According to DFT (PBEsol), CsIrSe2 in R3m has an electron band mass of 0.39 m₀. According to DFT-LDA, LuAl2N3 in Imm2 has an electron band mass of 0.47 m₀. According to r2SCAN+D4, BaCaHgF6 in Imm2 has an electron band mass of 0.74 m₀. According to DFT (PBEsol), LiSbTe₂ in R3̄m has an electron band mass of 0.15 m₀. According to WC, BiK₂Li in Cmcm has an electron band mass of 0.10 m₀. At the DFT (PBEsol) level, Cd2MgCaSe4 in P2/m shows an electron band mass of 0.22 m₀. At the DFT (PBEsol) level, BCl₂KSe₃Zn₂ in R32 shows an electron band mass of 1.49 m₀. At the r2SCAN meta-GGA level, Zn2CdTeO6 in R3 shows an electron band mass of 0.24 m₀. According to r2SCAN meta-GGA, AlCl₆MgTl in P312 has an electron band mass of 1.10 m₀. According to HSE06 hybrid DFT, Mg₂Se₄Sn in I4̄2m has an electron band mass of 0.27 m₀. According to r2SCAN meta-GGA, Zr3Mn3Co3SiGe2 in Imm2 (remark: doubtful) has an electron band mass of 1.46 m₀. At the optB88-vdW level, BaMg2S3 in P-3m1 shows an electron band mass of 0.50 m₀. According to r2SCAN+D3(BJ), CsKMg₄Rb₂Sb₄ in I4mm has an electron band mass of 0.30 m₀. According to BEEF-vdW, Al4TiSnO10 in Amm2 has an electron band mass of 4.70 m₀. At the LDA+U level, Rb2CaCl4 in I4/mmm shows an electron band mass of 0.43 m₀. According to r2SCAN meta-GGA, GeN₂Zn in R3̄m has an electron band mass of 0.35 m₀.